First-principles data

Calculations on the CrRh₂Te₄(001) surface in C2/m, #12 (17.8 Å thin film) with HSE06 yield a calculated E_gap of 0.00 eV.
Calculations on neutral V_{O} (next to 2 Mg and 2 Zr) in Mg₂ZrO₄ in C2/m, #12 (supercell size: 42 atoms, reference: pure elements) with HSE06 yield a formation enthalpy of 6.48 eV.
With PBEsol, we obtain for the Co₄NiAl₃(112̄0) surface in R3m, #160 (3.9 Å thin film) an average DOS within approximately ±0.2 eV of the Fermi level of 1.231 states/eV per atom, a spin polarization near EF of -60.04 % and a maximum local spin moment of 1.922 μB.
With LAK, we obtain for Bi_{Ta} in Ca₂Ta₂O₇ in Fd3̄m, #227 (substitution level 1/8) (remark: doubtful: it includes the strain energy of another functional's geometry) a substitution energy E_sub of 8.59 eV.
With PBEsol, we obtain for TiCo₂Pt in P4/mmm, #123 a ΔEf of -0.54 eV/atom.
With AM05, we obtain for neutral V_{Pt} (4-fold site) in Ca₂Pt₃PdAl₄ in P4̄m2, #115 (supercell of 40 atoms) an average DOS within approximately ±0.4 eV of the Fermi level of 0.464 states/eV per atom.
Calculations on the Co₄PtNi₂(112̄0) surface in R3m, #160 (3.8 Å thin film) with MACE-MPA-0 (machine-learned potential) yield a surface energy σ of 2.27 J/m^2.
Calculations on the bcc V(101̄1) surface (10.2 Å thin film) with HISS (remark: doubtful: it includes the strain energy of another functional's geometry) yield a surface energy σ of 2.69 J/m^2. Experiment gives V (bcc, Im-3m) a mean surface energy of 2.5 J/m².
Calculations on Ta₆Fe₇ μ phase with PBEsol yield a net spin moment of 0.61 μ_B/atom.
Calculations on FeIrGa in P6̄2m, #189 with r2SCAN yield a ΔEf of -0.27 eV/atom.
With r2SCAN, we obtain for Pb_{Ge} in TiRh₄Zn₂Ge in P4/mmm, #123 (substitution level 1/4) an a of 4.260 Å, a cell length c of 6.125 Å, an average distance from the impurity site to the 8 nearest atoms of 2.695 Å and a relative change in mean atomic volume of 2.195 %.
With PBEsol, we obtain for a neutral Rb vacancy (site 2 of 2) in Rb4KH5 in R-3m (40-atom cell) (remark: doubtful) a total magnetic moment per cell of 0.404 μB and a maximum local spin moment of 0.074 μB.
With HSE06, we obtain for BaMg₂TeS₂ in Immm, #71 a Te–neighbour distance averaged over the 2 closest atoms of 2.826 Å.
Calculations on the Pb₃S₂Se(010) surface in P2₁/m, #11 (6.3 Å thin film) with r2SCAN yield a calculated E_gap of 0.88 eV.
With LDA, we obtain for Ti₃Pd₄In₂ in P3̄m1, #164 a net spin moment of 0.00 μ_B/atom.
With HSE06, we obtain for Pb_{Mo} in o-MAX TiMo₂AlC₂ (substitution level 1/16) a substitution energy E_sub of 5.65 eV.
With MACE-MPA-0 (machine-learned potential), we obtain for Ti substituting for Nb in Ta2NbWC3 in R3m (1 in 4) a substitution energy E_sub of -0.93 eV.
With TASK, we obtain for Si₂CGe in Fmm2, #42 an average DOS within approximately ±0.2 eV of the Fermi level of 0.024 states/eV per atom.
Calculations on La substituting for Sc in wolframite-type ScNbO4 in P2/c (1 in 4) with r2SCAN+D3(BJ) yield a substitution energy E_sub of 0.61 eV.
Calculations on the CdInAsS(112̄0) surface in R3m, #160 (6.3 Å thin film) with HISS yield an IP of 6.05 eV.
Calculations on Ti₃TaNb in C2/m, #12 with r2SCAN+D3(BJ)-ATM (remark: doubtful: it includes the strain energy of another functional's geometry) yield a ΔEf of 0.06 eV/atom.
With HSE06, we obtain for Mn_{Zr} in ScZr₂Al in P4/mmm, #123 (substitution level 1/16) an average DOS within approximately ±0.4 eV of the Fermi level of 0.632 states/eV per atom, a spin polarization near EF of 1.28 % and a maximum local spin moment of 4.387 μB.
With PBEsol, we obtain for the In₃Se₂(100) surface in Fdd2, #43 (6.1 Å thin film) an average nearest-neighbour interatomic distance of 2.717 Å, a slab thickness d between the centres of the outermost atoms of 5.637 Å and a closest atom–atom distance of 2.646 Å.
With PBEsol, we obtain for neutral Sc_{La} (site 2 of 2) in La₃ScO₆ in Amm2, #38 (supercell size: 30 atoms, reference: pure elements) a formation enthalpy of 0.68 eV.